Simulation summary

rhombohedral LiCu3Si (space group #160) by r2SCAN → mass per unit volume 6.44 g/cm3, decomposition energy ΔEd (compound minus competing phases) 57 meV per atom, cohesive energy 3.71 eV/atom, D(EF) 0.23 per eV per atom
monoclinic Sr2ZnTeO6 (space group #12) by r2SCAN → mass per unit volume 6.14 g/cm3, decomposition energy ΔEd (compound minus competing phases) 6 meV per atom, cohesive energy 4.66 eV/atom
hexagonal La2Mn3Cu9As7 (space group #174) by r2SCAN → mass per unit volume 7.47 g/cm3, decomposition energy ΔEd (compound minus competing phases) 24 meV per atom, cohesive energy 3.95 eV/atom, D(EF) 0.07 per eV per atom
natroxalate (Na2C2O4) by r2SCAN+rVV10 → mass per unit volume 2.45 g/cm3, decomposition energy ΔEd (compound minus competing phases) 23 meV per atom, cohesive energy 5.31 eV/atom
BiIrO4 (space group C2/c) by r2SCAN → mass per unit volume 10.45 g/cm3, decomposition energy ΔEd (compound minus competing phases) 7 meV per atom, cohesive energy 4.50 eV/atom, D(EF) 0.28 per eV per atom
GdAlO3 perovskite (space group #62) by r2SCAN → mass per unit volume 7.44 g/cm3, decomposition energy ΔEd (compound minus competing phases) -19 meV per atom, cohesive energy 6.81 eV/atom; vs experimental value: density 7.4 g/cm³ (perovskite, theoretical full density)
cubic Mg3NiO4 (space group #221) by r2SCAN+U → mass per unit volume 4.38 g/cm3, decomposition energy ΔEd (compound minus competing phases) -5 meV per atom
TiNb5C6 (space group C2/m) by r2SCAN → mass per unit volume 7.30 g/cm3, decomposition energy ΔEd (compound minus competing phases) -1 meV per atom, cohesive energy 7.59 eV/atom, D(EF) 0.35 per eV per atom